Simulation summary

Task: estimate the HSE result for the (010) surface of monoclinic Ca3Pd2Sn3 in C2/m, #12 (9.2 Å film) (remark: doubtful: the cells may differ in a second way, such as a distortion that only some of them made, so their differences needn't come from the stated change).
Answer: work function 3.06 eV

Task: estimate the GGA-PBEsol result for In-site Zn (Zn_{In}) (site 6 of 6) in monoclinic In3P2Sb in Cm, #8 (1 in 18) (remark: doubtful).
Answer: substitution energy 0.05 eV

Q: What does MS0 give for the (100) surface of CuGa2AsTe2 in I-4m2 (10.4 Å film)?
A: The ionization potential is 4.08 eV.

Q: What does GGA-PBEsol give for a neutral Ge interstitial in GeSi7 in P2/c (32-atom cell, Si-rich)?
A: The formation energy is 3.06 eV.